Q: What does DFT (PBEsol) give for the AuGa2 (110) surface (#225) (11.0 Å film) (remark: doubtful)?
A: The density of states within about 0.2 eV of the Fermi level is 0.375 states/eV per atom.

Q: What does DFT (PBEsol) give for the AgAuPdSn (100) surface (#31) (7.0 Å film)?
A: The density of states within about 0.2 eV of the Fermi level is 0.475 states/eV per atom.

Q: What does DFT (PBEsol) give for the α-Ca (110) surface (5.8 Å film)?
A: The density of states within about 0.2 eV of the Fermi level is 1.605 states/eV per atom.

Q: What does PW91 give for a (001) thin film of CoAl5 (about 13 Å thick ({111} on the underlying cubic axes), with Ga for the outermost Al)?
A: The density of states within about 0.2 eV of the Fermi level is 0.472 states/eV per atom.

Task: estimate the LDA (VWN) result for Ti3Nb2N5 (Immm).
Answer: density of states within about 0.2 eV of the Fermi level 0.446 states/eV per atom

Q: What does RPBE give for the W2Ni (001) surface (#139) (8.3 Å film)?
A: The density of states within about 0.2 eV of the Fermi level is 1.061 states/eV per atom.

Task: estimate the DFT (PBE) result for the D022 TiAl3 (100) surface (7.6 Å film).
Answer: density of states within about 0.2 eV of the Fermi level 0.719 states/eV per atom

Q: What does DFT (PBEsol) give for the (001) surface of ZrTiSi4 (P2/c) (6.4 Å film)?
A: The density of states within about 0.2 eV of the Fermi level is 0.466 states/eV per atom.

Task: estimate the DFT (PBE) result for a (001) thin film of TiSi2 (about 7 Å thick, with Al for the outermost Si).
Answer: density of states within about 0.2 eV of the Fermi level 0.821 states/eV per atom

Q: What does DFT (PBEsol) give for the Ag3O4 (010) surface (#14) (4.6 Å film)?
A: The density of states within about 0.2 eV of the Fermi level is 0.864 states/eV per atom.

Q: What does DFT (PBEsol) give for a (110) slab of white tin (Sn) (10.3 Å film) (remark: doubtful)?
A: The density of states within about 0.2 eV of the Fermi level is 0.624 states/eV per atom.

Q: What does r2SCAN+rVV10 give for a (10-10) thin film of Ta2NbP3 (about 10 Å thick ({11-20} on the underlying hexagonal axes))?
A: The density of states within about 0.2 eV of the Fermi level is 0.390 states/eV per atom.

Q: What does DFT (PBE) give for a (001) film of PdGe (about 10 Å thick, with Si for the outermost Ge) (remark: doubtful)?
A: The density of states within about 0.2 eV of the Fermi level is 0.559 states/eV per atom.

Q: What does DFT (PBEsol) give for ordered Sn0.5Ge0.5 (#166) (remark: doubtful)?
A: The density of states within about 0.2 eV of the Fermi level is 0.046 states/eV per atom.

Q: What does DFT (PBEsol) give for a (001) thin film of ordered W0.5Mo0.5 (about 13 Å thick ({110} on the underlying cubic axes), with Nb for the outermost Mo) (remark: doubtful: the average over energy may be far from the value at the Fermi level itself, and can even change the other way)?
A: The density of states within about 0.2 eV of the Fermi level is 0.728 states/eV per atom.

Task: estimate the DFT (PBE) result for the Fe2Co (001) surface (#69) (12.1 Å film).
Answer: density of states within about 0.2 eV of the Fermi level 0.793 states/eV per atom, spin polarisation near the Fermi level -55.54 % and largest spin moment on one atom 2.703 μB

Q: What does DFT (r2SCAN) give for the (11-20) surface of CoCu (P-6m2) (4.9 Å film)?
A: The density of states within about 0.2 eV of the Fermi level is 0.534 states/eV per atom, the spin polarisation near the Fermi level is -36.69 % and the largest spin moment on one atom is 2.054 μB.

Task: estimate the r2SCAN+D3(BJ) result for 1T-TaS2.
Answer: density of states within about 0.2 eV of the Fermi level 0.500 states/eV per atom and mean Fermi velocity 5.370 10⁵ m/s

Q: What does DFT (PBEsol) give for the (100) surface of Pd2Ni5 (C2/m) (8.0 Å film)?
A: The density of states within about 0.2 eV of the Fermi level is 1.765 states/eV per atom, the spin polarisation near the Fermi level is -77.91 % and the largest spin moment on one atom is 0.824 μB.

Q: What does revPBE give for the NbCrGe (10-10) surface (#189) (17.4 Å film) (remark: doubtful)?
A: The density of states within about 0.2 eV of the Fermi level is 0.714 states/eV per atom.

Q: What does DFT (r2SCAN) give for the (10-10) surface of PtSeTe (P-3m1) (13.6 Å film)?
A: The density of states within about 0.2 eV of the Fermi level is 0.322 states/eV per atom.

Task: estimate the r2SCAN+rVV10 result for a two-dimensional crystal of Bi3Se4 (#166) (2 layers).
Answer: density of states within about 0.2 eV of the Fermi level 0.350 states/eV per atom

Q: What does DFT (PBE) give for the MgNi2AgGe2 (100) surface (#31) (8.1 Å film)?
A: The density of states within about 0.2 eV of the Fermi level is 0.533 states/eV per atom.

Task: estimate the DFT (r2SCAN) result for the h-TiAl2 (100) surface (3.9 Å film).
Answer: density of states within about 0.2 eV of the Fermi level 0.666 states/eV per atom